Simulation summary

[PBE0-D3(BJ)] gaseous ZrF (remark: a ground state's spin is unsure): interatomic distance between the central zirconium atom and the fluorine atom of the ligand = 1.853 Å, intrinsic atomic orbital charge on the central Zr = 0.42 e, Bader charge of the central Zr atom = 0.70 e
[PBE0-D3(BJ)] gaseous ZrFCl3: interatomic distance between the central zirconium atom and the fluorine atom of the ligand = 1.873 Å, interatomic distance between the central zirconium atom and the chlorine atom of the ligand = 2.323 Å, intrinsic atomic orbital charge on the central Zr = 1.46 e, Bader charge of the central Zr atom = 2.48 e
[PBE0-D3(BJ)] gaseous ZrF3: distance from the Zr center to the coordinated F atom = 1.90 Å, IAO charge on the central Zr = 1.52 e, Bader charge on the central Zr = 2.18 e
[ωB97X-D3(BJ)] the gas-phase insertion ZrF4 + SiH2 → Zr(SiH2F)F3: r(Zr–F) of the reacting bond in the first reactant = 1.90 Å, Mayer's bond order for the reacting zirconium-fluorine bond in the first-listed reactant = 0.92, Zr partial charge in the first reactant (Hirshfeld scheme) = 1.06 e
[ωB97X-D3(BJ)] gaseous ZrF2Cl⁻, singlet, anion of: chlorodifluorozirconium: Zr(center)–F(ligand) distance = 1.944 Å, d(Zr–Cl) = 2.413 Å, θ_Cl-Zr-F = 122 °, F–Zr–F angle = 116 °
[ωB97X-D3(BJ)] gaseous ZrF3Cl⁻, doublet, anion of: chlorotrifluorozirconium: Zr(center)–F(ligand) distance = 1.975 Å, d(Zr–Cl) = 2.476 Å, smallest Cl–Zr–F bond angle = 96 °, max. bond angle Cl-Zr-F = 144 °, min ∠F-Zr-F = 96 °, largest angle subtended at Zr by two F atoms = 142 °
[ωB97X-D3(BJ)] gas-phase ligand-exchange reaction ZrF4 + Al(C2H5)3 → Zr(C2H5)F3 + Al(C2H5)2F: r(Zr–F) of the reacting bond in the first reactant = 1.90 Å, Mayer's bond order for the reacting zirconium-fluorine bond in the first-listed reactant = 0.92, Zr partial charge in the first reactant (Hirshfeld scheme) = 1.06 e, reacting Al-C bond distance in reactant 2 = 1.96 Å, Mayer bond order of the reacting Al-C bond in the second reactant = 1.03, Hirshfeld charge on Al in the second reactant = 0.57 e
[ωB97X-D3(BJ)] the transition state of the gas-phase protolysis ZrF4 + CH3OH → Zr(CH3O)F3 + HF, singlet path: length of the breaking Zr–F bond = 2.29 Å, order of the breaking zirconium-fluorine bond from Mayer analysis = 0.34, length of the breaking H–O bond = 1.34 Å, order of the breaking hydrogen-oxygen bond from Mayer analysis = 0.29, forming Zr–O bond length = 2.04 Å, Mayer bond order of the forming Zr-O bond = 0.65